Computed values

Li2MgIrO4 in P2/m, neutral Li vacancy (site 2 of 2), 32-atom cell
functional: GGA-PBEsol
DOS near EF (about ±0.4 eV): 0.453 states/eV per atom
spin polarization near EF: -23.76 %
highest spin magnetic moment among all atomic sites: 0.489 μ_B

Mg6SiGe3 in Amm2
functional: GGA-PBEsol
DOS near EF (about ±0.4 eV): 0.297 states/eV per atom
E_mix (ref. Mg3Si2 and Mg3Ge2, both P4/mbm): 1.955 meV/atom

CdPtGe in #62
functional: WC
DOS near EF (about ±0.4 eV): 0.335 states/eV per atom

ordered Ba0.5Sr0.5Zn in #123, neutral Ba_{i}, 32-atom host supercell
functional: r²SCAN
DOS near EF (about ±0.4 eV): 0.733 states/eV per atom

Pt2FeNi2Si2 in #12
functional: AM05
DOS near EF (about ±0.4 eV): 0.760 states/eV per atom
spin polarization near EF: -39.16 %
highest spin magnetic moment among all atomic sites: 2.227 μ_B

TiAl3-type VPd3, Nb_{V}, 1 out of 8
functional: HSE
remark: doubtful: the cells may be in different spin or electronic states, so their differences needn't come from the stated change
DOS near EF (about ±0.4 eV): 0.488 states/eV per atom
spin polarization near EF: 22.62 %
total spin moment per cell: 11.5 μ_B
highest spin magnetic moment among all atomic sites: 2.031 μ_B

SrRh2 in #194, Ag_{Rh} (site 1 of 2), x_Ag = 12.5%
functional: HSE
DOS near EF (about ±0.4 eV): 0.606 states/eV per atom

In3NAsSb in Cm, neutral In vacancy (site 2 of 3), 36-atom cell
functional: MS1
DOS near EF (about ±0.4 eV): 0.163 states/eV per atom

ordered Sc2CuGa0.5Al0.5 in #166
functional: HSE
DOS near EF (about ±0.4 eV): 0.453 states/eV per atom

Pt2CuAl in #123, Zn_{Pt}, 1 out of 16
functional: r2SCAN+rVV10
DOS near EF (about ±0.4 eV): 0.204 states/eV per atom

LaRh6Se8 in #148, neutral Se_{Rh}, 30-atom host supercell
functional: r2SCAN+SOC
DOS near EF (about ±0.4 eV): 0.411 states/eV per atom

Nb4Pd9Pt3 in #8
functional: r²SCAN
DOS near EF (about ±0.4 eV): 0.513 states/eV per atom
E_mix (ref. NbPt3 and NbPd3, both Pmmn): -30.78 meV/atom

PtNi3Si5 in #156
functional: MGGAC
DOS near EF (about ±0.4 eV): 0.275 states/eV per atom

ordered Ta0.5Nb0.5C in #166
functional: r²SCAN
DOS near EF (about ±0.4 eV): 0.329 states/eV per atom

Fe15GaGe4 in #123, Si_{Ge} (site 2 of 2), x_Si = 12.5%
functional: GGA-PBEsol
DOS near EF (about ±0.4 eV): 0.824 states/eV per atom
spin polarization near EF: -49.86 %
total spin moment per cell: 63.9 μ_B
highest spin magnetic moment among all atomic sites: 2.295 μ_B

TiNb2Ge6 in C222, Sb substituting for Ge (next to 5 Ge, 2 Nb and 3 Ti), 1 in 24
functional: HISS
DOS near EF (about ±0.4 eV): 0.255 states/eV per atom

Pd5Ag2 in #15, Pb_{Ag}, x_Pb = 25%
functional: r2SCAN+SOC
DOS near EF (about ±0.4 eV): 0.930 states/eV per atom

Y8GeAs4S3 in #166, Sb_{As} (site 2 of 2), 1 out of 8
functional: r2SCAN+SOC
DOS near EF (about ±0.4 eV): 0.228 states/eV per atom

IrAl3 in #194, As_{Ir}, x_As = 25%
functional: r2SCAN+SOC
DOS near EF (about ±0.4 eV): 0.229 states/eV per atom

LuCrO4 in I41/amd, neutral Cr vacancy, 36-atom cell
functional: HSE
DOS near EF (about ±0.4 eV): 0.064 states/eV per atom
total spin moment per cell: 0.000 μ_B
highest spin magnetic moment among all atomic sites: 0.837 μ_B

Zr3C2Sn in P63/mmc, Sc substituting for Zr (3-fold site), 1 in 18
functional: r2SCAN+SOC
DOS near EF (about ±0.4 eV): 0.247 states/eV per atom

Ru3Sn2S2 in #166
functional: rMS-RPBEl
DOS near EF (about ±0.4 eV): 0.952 states/eV per atom

PuRh3 in #221, Ni_{Rh}, 1 out of 24
functional: r²SCAN
DOS near EF (about ±0.4 eV): 1.033 states/eV per atom
spin polarization near EF: 19.44 %
total spin moment per cell: 27.91 μ_B
highest spin magnetic moment among all atomic sites: 4.025 μ_B

NbRh in P4/mmm, Pt substituting for Rh, 1 in 16
functional: r²SCAN
DOS near EF (about ±0.4 eV): 0.826 states/eV per atom